First-principles data

Calculations on an N atom (in C16H41N4Ta; bonded to C and Ta) of reacted Ta(NtBu)(NEt2)3 (turned into C16H41N4Ta (with H2 from the slab, on O)) on amorphous Al2O3 surface with OH at an areal density of 7.2 nm⁻² (adsorbed at an areal density of 0.45/nm²) with r2SCAN+rVV10 (remark: one small patch, and a learned potential made the glass; the surface is metastable, as it has a lower form; other products may be lower) yield a bond length N-C of 1.44 Å, a bond length N-Ta of 1.80 Å and a height above the adsorbate-free surface's top heavy atom of 3.1 Å.